First-principles data

Formula, Symmetry, Method, Remark, Formation energy from the elements [eV/atom]
Ga2 Lu6 N1, Fm-3m, HSE06 hybrid DFT, -, -0.64
Cd1 Ge1 O6 Te1, P312, SCAN, -, -1.49
Zr4PtCu, I422, MACE-MPA-0 (machine-learned potential), -, -0.45
Bi1 Ca2 O6 Ru1, Fm-3m, r2SCAN meta-GGA, -, -1.83
Cs1 S2 Sc1, R-3m, RPA@r2SCAN, -, -2.06
Nb2Pd4InGa, Pmmm, SevenNet-l3i5 (machine-learned potential), -, -0.34
HfTi3Mo2Ge4, Amm2, OFR2, doubtful: it includes the strain energy of another functional's geometry, -0.58
Cd4 Hg1 S5, I-4, optB88-vdW, -, -0.79